crystal, case, functional, remark, ¹⁷O C_Q [MHz], η (EFG)
a-InGaZnO4 cooled at a rate of 3 × 10¹² K/s, "O atom (bonded to 1 In, 1 Ga and 1 Zn at 1.83 to 2.10 Å), defect-free, quenched sample 7", DFT-r2SCAN, such values missed their lab check; a learned potential made the glass, 4.83, 0.27